| crystal | space group | case | method | result |
|---|---|---|---|---|
| trigonal C2MoV(10-10) | #164 | 9.9 Å film | r2SCAN meta-GGA | density of states N(E) averaged over approximately EF ± 0.2 eV 0.611 states/eV per atom |
| orthorhombic GeNiZr(010) | #62 | 5.8 Å film | r²SCAN+rVV10 | specific surface energy 2.48 J/m2 |
| trigonal CoF6MgSn(11-20) | #149 | 10.6 Å film | PBEsol+DMFT | largest screened d-shell local moment in the paramagnetic phase 2.939 μB; max. d-shell μ_inst 2.950 μB |
| cubic Ca3PtSr | #221 | Sr_Pt (q = 0), 40-atom cell, from the pure elements | r2SCAN meta-GGA | energy of formation 4.80 eV |